DFT results

formula & space group & method & result \\
\hline
Ta5B2P & I4/mcm & r²SCAN & states at the Fermi level per eV per atom of its element (Ta 5d) 0.24; states at the Fermi level per eV per atom of its element (B 2p) 0.043; states at the Fermi level per eV per atom of its element (P 3p) 0.022 \\
orthorhombic Sc$_3$Te$_4$ & Pbam & r²SCAN+rVV10 & states at the Fermi level per eV per atom of its element (Sc 3d) 0.70; states at the Fermi level per eV per atom of its element (Te 5s) 0.002; states at the Fermi level per eV per atom of its element (Te 5p) 0.045 \\
rhombohedral Ti$_2$MnPtSb$_2$ & R3m & r²SCAN & states at the Fermi level per eV per atom of its element (Ti 3d) 0.44; states at the Fermi level per eV per atom of its element (Mn 3d) 0.67; states at the Fermi level per eV per atom of its element (Pt 5d) 0.066; states at the Fermi level per eV per atom of its element (Sb 5s) 0.004; states at the Fermi level per eV per atom of its element (Sb 5p) 0.042 \\
tetragonal Ti$_2$Ta$_2$Co & I4/mmm & r²SCAN & states at the Fermi level per eV per atom of its element (Ti 3d) 0.91; states at the Fermi level per eV per atom of its element (Ta 5d) 1.16; states at the Fermi level per eV per atom of its element (Co 3d) 0.28 \\
BiFeIrO6 & P-31c & r²SCAN+U & states at the Fermi level per eV per atom of its element (Bi 6s) 0.014; states at the Fermi level per eV per atom of its element (Bi 6p) 0.027; states at the Fermi level per eV per atom of its element (Fe 3d) 0.074; states at the Fermi level per eV per atom of its element (Ir 5d) 1.16; states at the Fermi level per eV per atom of its element (O 2p) 0.16 \\
orthorhombic HfTiAuN & Cmcm & r²SCAN & states at the Fermi level per eV per atom of its element (Hf 5d) 0.41; states at the Fermi level per eV per atom of its element (Ti 3d) 0.44; states at the Fermi level per eV per atom of its element (Au 5d) 0.048; states at the Fermi level per eV per atom of its element (N 2p) 0.034 \\
monoclinic Sn$_4$SbSeS$_2$ & P2/m & r²SCAN+rVV10 & states at the Fermi level per eV per atom of its element (Sn 5s) 0.16; states at the Fermi level per eV per atom of its element (Sn 5p) 0.17; states at the Fermi level per eV per atom of its element (Sb 5s) 0.024; states at the Fermi level per eV per atom of its element (Sb 5p) 0.52; states at the Fermi level per eV per atom of its element (Se 4p) 0.14; states at the Fermi level per eV per atom of its element (S 3p) 0.29 \\
monoclinic Sr$_4$PtAg & C2/c & r²SCAN & states at the Fermi level per eV per atom of its element (Sr 4d) 0.59; states at the Fermi level per eV per atom of its element (Pt 5d) 0.061; states at the Fermi level per eV per atom of its element (Ag 4d) 0.021 \\
orthorhombic SrY$_3$S$_4$ & Cmmm & r²SCAN & states at the Fermi level per eV per atom of its element (Sr 4d) 0.30; states at the Fermi level per eV per atom of its element (Y 4d) 0.78; states at the Fermi level per eV per atom of its element (S 3p) 0.065 \\
tetragonal LaMg$_2$SnSi & I4mm & r²SCAN & states at the Fermi level per eV per atom of its element (La 5d) 0.96; states at the Fermi level per eV per atom of its element (La 4f) 0.14; states at the Fermi level per eV per atom of its element (Sn 5s) 0.071; states at the Fermi level per eV per atom of its element (Sn 5p) 0.41; states at the Fermi level per eV per atom of its element (Si 3p) 0.39 \\
tetragonal PtAg$_2$Zn$_5$ & I4/mmm & r²SCAN & states at the Fermi level per eV per atom of its element (Pt 5d) 0.20; states at the Fermi level per eV per atom of its element (Ag 4d) 0.035; states at the Fermi level per eV per atom of its element (Zn 3d) 0.006 \\
cubic ScZrRhZn & F$\bar{4}$3m & r²SCAN & states at the Fermi level per eV per atom of its element (Sc 3d) 0.56; states at the Fermi level per eV per atom of its element (Zr 4d) 1.03; states at the Fermi level per eV per atom of its element (Rh 4d) 0.37; states at the Fermi level per eV per atom of its element (Zn 3d) 0.014 \\